Calculated properties

Compound & System & Functional & Result \\
\hline
pre-reaction complex of the gas-phase protolysis W(CH$_{3}$)$_{4}$(OH)$_{2}$ + H$_{2}$O → W(CH$_{3}$)$_{3}$(OH)$_{3}$ + CH$_{4}$ & singlet & ωB97X-D3(BJ) & W-C distance (bond that the reaction breaks) 2.17 Å; W-C Mayer bond order (bond that the reaction breaks) 1.01; H-O distance (bond that the reaction breaks) 0.97 Å; H-O Mayer bond order (bond that the reaction breaks) 0.98; W-O distance (bond that the reaction forms) 4.26 Å; W-O Mayer bond order (bond that the reaction forms) 0.00 \\
transition state of the gas-phase protolysis WH2Cp2 + PH3 → WH2(PH2)Cp + CpH & singlet path, step 1 of 2 & ωB97X-D3(BJ) & W-C distance (bond that the reaction breaks) 2.22 Å; W-C Mayer bond order (bond that the reaction breaks) 1.66; H-P distance (bond that the reaction breaks) 1.82 Å; H-P Mayer bond order (bond that the reaction breaks) 0.31; W-P distance (bond that the reaction forms) 2.50 Å; W-P Mayer bond order (bond that the reaction forms) 0.87 \\